Calculated properties

Crystal & Space group & System & Method & Result \\
\hline
Mo2CoB2 & Immm & r2SCAN structure, axes a < b < c & GGA-PBEsol & ballistic conductance per area (across the (111) plane) 0.715 ×10¹⁵ S/m² \\
CrB-type CaSi & - & r2SCAN cell and atomic positions, with b > a > c & GGA-PBEsol & ballistic conductance per area (across the (001) plane) 0.356 ×10¹⁵ S/m²; ballistic conductance per area (across the (100) plane) 0.268 ×10¹⁵ S/m²; ballistic conductance per area (across the (010) plane) 0.192 ×10¹⁵ S/m²; ballistic conductance per area (across the (110) plane) 0.270 ×10¹⁵ S/m²; ballistic conductance per area (across the (101) plane) 0.329 ×10¹⁵ S/m²; ballistic conductance per area (across the (011) plane) 0.341 ×10¹⁵ S/m² \\